Calculated properties

1. a-HfO2, reaction Hf-O + H2S → Hf-SH + H-O of one molecule with one Hf-O bond, at one 2.08 Å bond picked for a low transition state and for a low product, with the attacked Hf bonded to 6 O, and the leaving O to 3 Hf at angles of 106° and 147° to the bond, in the product: r2SCAN+rVV10 (remark: a learned potential made the glass; other bonds change too; the attacked bond doesn't fully break) net charge on the attacked Hf by Bader partitioning 2.61 e, Bader charge q(O) of the leaving atom -1.35 e, Bader charge on the S atom of the molecule -0.63 e, transferred-H Bader charge 0.64 e
2. Mg_Sc at the Σ11 (113)[1-10] symmetric tilt boundary in L1_2-ordered Al3Sc, one impurity atom per 1.11 nm²: RPBE (remark: not checked against measurements) energy change on moving the solute from a substitutional site in bulk Al3Sc to the most stable segregation site -0.59 eV
3. the gas-phase dissociation VO(OEt)3 → V(OEt)3 + O: PBE0-D3(BJ)//ωB97X-D3(BJ) (remark: not checked against measurements) bond dissociation energy at 0 K 5.91 eV
4. amorphous In-Zn oxide (In:Zn = 2:1), O atom (bonded to 2 In and 1 Zn; 3.04 Å from the defect) at an O vacancy (charge +2; the missing O was bonded to 3 In; nearest metals In at 2.3 Å, In at 2.3 Å, In at 2.4 Å, Zn at 3.1 Å and In at 3.6 Å): LAK on r2SCAN geometries (remark: such values missed their lab check; a learned potential made the glass) C_Q (e²qQ/h) of ¹⁷O 3.99 MHz
5. hydroxylated α-Al2O3(0001) slab bearing 15.3 bridging OH per square nanometer of surface, band of the bend of CH bonded to two C (mixed with the C-C stretch of CH bonded to two C; the 2nd highest in wavenumber of 9 such; one mode per cell) at the reacting site after the step O-H* + SiPh(OMe)3 → O-SiPh(OMe)2* + MeOH, 1.4 nm² per periodic cell: rev-vdW-DF2 (remark: not checked against measurements; the product may have lower forms) IR intensity per cell with the field normal to the surface 0.0 km/mol
6. a CuInP2S6-type monolayer of CuGaP2S6 in its polar form, the polar form is taken with its dipole pointing up, in an applied vertical field D/ε0, positive upward, atoms held fixed: DFT (LDA) (remark: not checked against measurements) out-of-plane electronic polarizability per unit area divided by ε_0 (slope of potential step vs. field) 5.12 Å
7. monoclinic InGaZnO4 (#10), tungsten-on-indium substitution paired with a lithium-on-zinc substitution, Ga and Zn ordered in rows, charge 0, spin 1, on the In site with 6 O at a mean 2.19 Å, about C1 symmetry, nucleus: Zn with 4 O at 1.96 to 2.03 Å, 3.55 Å from the atom with the most spin: hybrid DFT (HSE06) (remark: sensitive to the k-mesh) ⁶⁷Zn quadrupolar coupling constant C_Q 7.16 MHz, nuclear quadrupole coupling asymmetry η 0.52, spin density integrated over the atom's Voronoi cell 0.002 electrons, spin-up minus spin-down s occupation in the atom's PAW sphere 0.001 electrons, PAW-sphere p spin population of the atom 0.001 electrons
8. quartz-type GeO2, hydrogen in an interstitial position, overall spin moment 0 μB when the defect charge is +1, 1 μB when it is 0: r2SCAN + one-dimensional multiphonon theory with HSE06 coupling (remark: one charge is never the lowest (negative U); such values missed their lab check badly, and real capture can be far faster) hole capture cross-section σ_p at 300 K via direct multiphonon emission, defect charge q = 0 before capture 1.3e-22 cm²
9. near-interface N_O in an a-Al2O3/a-InGa3Zn2O8 stack, d = 0.2 Å from interface 1 into a-InGa3Zn2O8, first shell 1 Al / 1 Ga / 1 Zn: hybrid DFT (HSE06) (remark: one site in one model; a nearby site is lower; a lower state of another sort isn't counted; includes a wider rearrangement of the stack; not converged with the cell's size; an unsure charge correction; its depth differs with its charge; this method missed its lab check) effective Hubbard correlation energy U of the defect at charge +4 0.84 eV
10. rhombohedral LaAlO3, copper-on-aluminum substitution, overall spin moment 1 μB when the defect charge is -1, 0 μB when it is -2: hybrid DFT (HSE06) (remark: such values missed their lab check) energy released on relaxing charge state -1 from the equilibrium geometry of charge state -2 to its own 1.19 eV, Huang–Rhys S of the final charge state -1 after a vertical transition at the geometry of charge state -2 38, effective phonon energy ħΩ in charge state -1, along the -1/-2 configuration coordinate 25 meV, energy released on relaxing charge state -2 from the equilibrium geometry of charge state -1 to its own 1.18 eV, Huang–Rhys S of the final charge state -2 after a vertical transition at the geometry of charge state -1 39, effective phonon energy ħΩ in charge state -2, along the -1/-2 configuration coordinate 25 meV
11. gas-phase reaction Ru(acac)2(CO)2 + C6H5OH → Ru(OC6H5)(acac)(CO)2 + Hacac, second reactant: a molecular model of a phenolic hydroxyl; surface modeled: an oxidised carbon mask, or a resist; Hacac: acetylacetone (enol), acac: acetylacetonate: PBE0-D3(BJ)//ωB97X-D3(BJ) (remark: not checked against measurements; the saddle lies below the separated products) activation enthalpy ΔH‡ at 298 K for the singlet pathway from isolated reactants 4.4 kJ mol⁻¹
12. AlN(10-10) with 1 ML of OH on Al and 1 ML of H on N (1 ML = one per top-layer atom of that element), O atom (bonded to Mo; one of 2 alike) of intact adsorbed MoO2Cl2, 1.08 nm⁻² coverage: r2SCAN on r2SCAN+rVV10 geometries (remark: the surface is metastable, as it has a lower form) ground-state Bader charge of O -0.74 e, Bader charge on O in the core-hole state, including the charge of the hole -0.49 e, extra electrons in the adsorbate's Bader volumes with the core hole relative to the ground state (overestimate of charge transfer) 0.19
13. single-layer MoS2 with 1.4 adsorbed H atoms per nm², 1.40 nm² slab cell: rev-vdW-DF2//r2SCAN+rVV10 vacuum level shift relative to the unmodified surface, referenced to the electrostatic potential deep in the slab -0.23 eV
14. amorphous oxide with a metal composition of In:Ga:Zn = 2:1:2, O atom (bonded to 1 In, 1 Ga and 2 Zn; 3.34 Å from the defect) at an O vacancy (charge +2; the missing O was bonded to 2 In and 1 Ga; nearest metals Ga at 2.0 Å, In at 2.2 Å, In at 2.5 Å, Ga at 3.3 Å and Zn at 3.6 Å): DFT (r2SCAN) (remark: not checked against measurements; a learned potential made the glass; includes a lasting rearrangement of the glass; without the cell's charged background, about 0.2 eV higher per unit of positive charge; with the core hole its sign may differ) O 1s XPS binding energy shift (initial-state approximation) referenced to the mean of all O sites in the defect-free film 0.30 eV, initial-state ΔBE(O 1s) vs. the same atom without the defect -0.19 eV
15. wet-etch step in which aqueous HF2⁻ breaks the Si-O bond of the SiO2 cluster model Si(OH)2F-OSi(OH)3, 2 additional explicit water molecules, 1 M etchant, associative mechanism: PBE0-D3(BJ)/SMD//B3LYP-D4 (remark: this method missed its lab check; the change with temperature is unreliable) per-bond log10 TST rate (rate in s⁻¹) for 1 M etchant at T = 80 °C 5.7
16. reaction HI* → H* + I* on Rh(111) precovered with 1.9 (Cp) per nm², slab cell with a surface area of 1.57 nm²: harmonic transition-state theory on RPBE//rev-vdW-DF2 (remark: the saddle is mainly another motion than the bond's breaking; the reactant is unbound in this method, so this means little) lg(k_fwd/s⁻¹) at 200 °C 12.1, lg(k_fwd/s⁻¹) at 300 °C 12.2, lg(k_fwd/s⁻¹) at 400 °C 12.3
17. aqueous [Cr(C2H8NO)(OH)(H2O)4]³⁺, octahedral, quartet, ligand bound by 1 alcohol OH, protonated at amine N and coordinated alcohol O; ligand, in any protonation state: ethanolamine: ωB97M-V/SMD//B3LYP-D4 with no outer waters IAO-derived charge on the chromium atom 1.58 e, intrinsic atomic orbital charge on the ethanolamine ligand 1.11 e, IAO group charge averaged over the water ligands 0.20 e, IAO partial charge of the OH ligand -0.47 e, most positive IAO partial charge among the hydrogen atoms 0.450 e, integrated spin density on Cr 2.91
18. amorphous TiSi2O6, one NO molecule, at one cell's lowest site, centred 2.93 Å from the nearest atom of the undisturbed glass, closest contact N to Ti 2.46 Å: PBE0-D3(BJ) on r2SCAN+rVV10 geometries (remark: not checked against measurements; a learned potential made the glass; the search can miss sites where the gas takes an electron or reacts) binding energy of the dissolved species in the host (free gas as zero, negative if bound) -0.43 eV
19. gas-phase dissociative ionization e⁻ + Si(OMe)3(acac) → Si(OMe)3⁺ + acac + 2 e⁻, acac: acetylacetonato: r2SCAN-D4//ωB97X-D3(BJ) (remark: not checked against measurements) thermodynamic threshold (T = 0 K) 10.42 eV
20. MoN (Pnma), Rh on Mo's site: optB86b-vdW on r2SCAN geometries (remark: not checked against measurements; the perfect host can distort, which makes this less sure) Rh impurity formation energy, referenced to bulk Rh and bulk Mo 2.39 eV
21. tetragonal rutile SnO2, indium-on-tin substitution paired with an indium-on-tin substitution, charge -1, spin 1/2, about Cs symmetry, nucleus: In with 6 O at 2.06 to 2.21 Å, part of the defect, 2.21 Å from the atom with the most spin: hybrid DFT (HSE06) (remark: the isotropic part lacks core polarization) A(¹¹⁵In) principal value (smallest in magnitude) -55.2 MHz, principal ¹¹⁵In hyperfine coupling constant of intermediate magnitude -55.6 MHz, ¹¹⁵In HFC tensor principal value of greatest magnitude -59.7 MHz
22. aqueous etch step in which H3PO4 breaks the Si-O bond of the Hf-silicate cluster Si(OH)3-OHf(OH)3, 3 additional explicit water molecules, 1 M etchant, associative mechanism: ωB97M-V/SMD//B3LYP-D4 (remark: this method missed its lab check; includes the metal's uptake of water; the metal may hold too few waters; forms with a further bridge, which can be much lower, were left out) ΔG_RC relative to isolated reactants (T = 25 °C) -76.6 kJ mol⁻¹, Gibbs energy of activation for TS1 measured from the separated reactants (Si-O formation and H transfer, 25 °C) -17.3 kJ mol⁻¹, relative free energy ΔG of the adduct IM1 at 25 °C (separated reactants taken as zero) -24.7 kJ mol⁻¹, ΔG(separated reactants → TS2) at 25 °C (H transfer) -3.8 kJ mol⁻¹, ΔG of the second intermediate vs. separated reactants (adduct, 25 °C) -6.7 kJ mol⁻¹, Gibbs free energy of the third intermediate (adduct) relative to the separated reactants at 25 °C -14.0 kJ mol⁻¹
23. the reaction MoCp2Cl2* → MoCp2Cl* + Cl* on Mo(110) precovered with 5.7 CH3 per nm², 1.75 nm² cell: rev-vdW-DF2 (remark: this method missed its lab check on clean surfaces' barriers; any barrier to entering the layer is left out) energy of the activated complex relative to the reactant in the gas phase -0.56 eV
24. Mo_Ir at the Σ3 (112)[1-10] STGB in CsCl-type IrAl, solute at its minimum-energy site, area per solute 0.88 nm²: DFT (r2SCAN) distance from the Mo solute to the nearest Al atom 2.56 Å, distance from the Mo solute to the nearest Ir atom 3.00 Å, Bader charge of solute Mo -1.80 e, Hirshfeld-projected local moment on the Mo impurity atom 0.00 μB, volume of the Voronoi polyhedron around the Mo solute 14.2 Å3
25. 1L GaInTe3 (α-In2Se3 prototype, bottom→top Te-Ga-Te-In-Te), initialized polar with the tetrahedrally coordinated metal underneath the octahedrally coordinated one, then relaxed: r2SCAN+rVV10 unit cell length a 4.225 Å
26. interstitial B at the coincidence interface of Pnma NiSi(010) with two sheets of graphene, minimum-energy site, area per solute 1.13 nm², surface cells matched 4:21, θ = 12.6°, ε_graphene = 2.4% and 1%: r2SCAN+rVV10 (remark: an idealized interface, with no sites tried inside the graphene) distance from the B solute to the nearest Ni atom 1.98 Å, distance from the B solute to the nearest Si atom 1.99 Å, Bader charge of solute B -0.85 e, volume of the Voronoi polyhedron around the B solute 12.2 Å3
27. amorphous In-Ga-Zn oxide (In:Ga:Zn = 2:3:1), In atom (with a share of the trapped electrons; neighbours O at 2.18, 2.19, 2.23 and 2.24 Å; nearest metal Ga at 2.69 Å; 3.87 Å from the defect) at an O vacancy holding one H (charge -1; as H on metal; the missing O was bonded to 1 In, 1 Ga and 2 Zn; nearest metals Zn at 1.8 Å, Zn at 1.9 Å, Ga at 2.1 Å, In at 2.4 Å and In at 3.4 Å): DFT (r2SCAN) (remark: not checked against measurements; a learned potential made the glass; metals trap two of the electrons, and in HSE06 such forms are almost never as stable as charge +1; without the cell's charged background, about 0.2 eV higher per unit of positive charge; with the core hole its sign may differ) In 1s XPS binding energy shift (initial-state approximation) referenced to the mean of all In sites in the defect-free film -0.15 eV, initial-state ΔBE(In 1s) vs. the same atom without the defect -0.52 eV
28. F-Si(100) surface (2×1, 1 F on each dimer atom), etch step (*Si)2(*SiF)SnF + HF(g) → (*Si)2SnF2 + *SiHF (HF breaking the Sn-Si dimer bond; Sn in place of the reacting Si atom), A_cell = 1.18 nm²: RPBE//r2SCAN+rVV10 (remark: not checked against measurements) initial-state adsorption energy E_ad (negative for binding) -0.19 eV
29. amorphous ternary oxide containing gallium and zinc in a mole ratio of 1 to 1, O atom (bonded to 2 Ga and 2 Zn at 1.83 to 2.47 Å), pristine, quenched model 8: HSE06 on r2SCAN geometries (remark: such values missed their lab check; a learned potential made the glass) C_Q (e²qQ/h) of ¹⁷O 4.99 MHz
30. a free-standing (-111) film of 6 cation layers cut from monoclinic (P21/c) Hf0.5Zr0.5O2, Hf and Zr in alternate planes, 2×1 cell, bare, doped with 2 La for Hf and 1 O vacancy per 88 Å² cell, dopants in the outermost cation layer: r2SCAN+rVV10 (remark: this method missed its lab check) segregation energy, E(La at site) − E(La at slab centre) -1.824 eV per La
31. Se-doped 2H-WS2 (P63/mmc) with 2.08% of S sites substituted (7.7×10²⁰ cm⁻³), layered crystal in bulk form, neutral dopant superlattice, r2SCAN+rVV10 cell parameters of the undoped host, SOC excluded: TASK on r2SCAN+rVV10 geometries (remark: the same calculation in HSE06 missed its lab check) calculated change in E_g with doping (host-like valence edge to host-like conduction edge) -0.009 eV
32. GaN (0001) face bearing H2O on one in four first-layer Ga atoms and OH on all the others, once Br has displaced 8.6 OH/nm², 1.05 nm² slab cell: r2SCAN+rVV10 (remark: a rebuilt layer, which a real surface needn't reach; the polar slab has an unscreened field; the starting surface has a lower form) Bader charge before modification (mean), lifted surface Ga bonded to 2 added Br 1.74 e, mean q_Bader(Ga) after modification, lifted surface Ga bonded to 2 added Br atoms 1.70 e